DFT results

Within DFT (r2SCAN), CaMgAgZn₂ in Imm2 is found to have a mean Bader basin volume (Ca) of 15.1 Å³, a mean Bader basin volume (Mg) of 7.6 Å³, a mean Bader basin volume (Ag) of 31.4 Å³ and a mean Bader basin volume (Zn) of 24.9 Å³.

YbGeTe₃ in P3̄1m was studied in r2SCAN+rVV10, where its net magnetic moment equals 0.00 μB per atom.

Within hybrid DFT (HSE06), NaCeBe2H8 in R-3 is found to have a calculated band gap of 3.42 eV.

YPd₁₄Sb in P4/mmm was studied in DFT (r2SCAN), where its volume equals 15.8 Å³ per atom.

Within DFT (r2SCAN), Ca₄PtAgAu₂ in R3̄m is found to have a states at Fermi level with spin-orbit coupling of 0.65 per eV per atom.

CsGdMnSe₃ in Cmcm was studied in r2SCAN+rVV10, where its electron density of states mass equals 3.8 m_e, its effective density of conduction states at 300 K equals 1.8e+20 per cm³, its distance to the next conduction band of its spin equals 0.02 eV, its hole mass equals 3.8 m_e, its hole density of states mass equals 6.6 m_e and its effective density of valence states at 300 K equals 4.2e+20 per cm³.

Ba₂Cu₄Te₄O₁₁Cl₄ in P1̄ was studied in DFT (r2SCAN), where its electron mass (at 10° from [1−10]) equals 2.8 m_e and its electron mass (at 11° from [110]) equals 5.2 m_e.

Within DFT (r2SCAN), Ni₃PtGa₂ in Cmmm is found to have an elastic constant (C44) of 60.7 GPa, an elastic constant (C55) of 116 GPa and an elastic constant (C66) of 79.2 GPa.